Compound, Symmetry, Functional, Result
tetragonal As4 Ca2 Mg1 Ni3, "P-4m2, tetragonal", r2SCAN, plasma frequency ωp 3.36 eV; Fermi velocity vF (rms) 4.73 ×10⁵ m/s; resistivity–mean free path product (ρλ) 21.2 ×10⁻¹⁶ Ω m²; minimum plasma energy ħω_p 2.20 eV; maximum Drude plasma frequency 3.80 eV; ρ0λ along the best axis 16.7 ×10⁻¹⁶ Ω m²
cubic Al1 Ce3, "Pm-3m, cubic", r2SCAN, 5d-projected electron count per Ce site in the occupied bands 2.4; occupied Ce 5d band center relative to the Fermi level -1.29 eV; 4f-projected electron count per Ce site in the occupied bands 1.1; occupied Ce 4f band center relative to the Fermi level -0.45 eV; 3p-projected electron count per Al site in the occupied bands 1.9; occupied Al 3p band center relative to the Fermi level -1.31 eV
tetragonal As2 Bi1 Fe1 O8, "I-4m2, tetragonal", r2SCAN+U, E_form -1.4 eV/atom
C8H8N2O2S4Zn, P-1, r2SCAN+rVV10, average electron effective mass 7.00 mₑ
La3MgCo, Pm-3m, r2SCAN, La-5d N(EF) per eV per La atom 1.35; La-4f N(EF) per eV per La atom 0.15; Co-3d N(EF) per eV per Co atom 0.30
Li4Pd3Si, R32, r2SCAN, DOS at EF 0.33 per eV per atom
trigonal Hf2 N3 Y1, "P-3m1, trigonal", HSE06, calculated band-gap energy 0.0 eV
tetragonal Ni9 Sb1 Si2, "P4/mmm, tetragonal", r2SCAN, second-order elastic constant C11 331 GPa; second-order elastic constant C12 161 GPa; second-order elastic constant C13 167 GPa; second-order elastic constant C33 320 GPa; second-order elastic constant C44 119 GPa; second-order elastic constant C66 119 GPa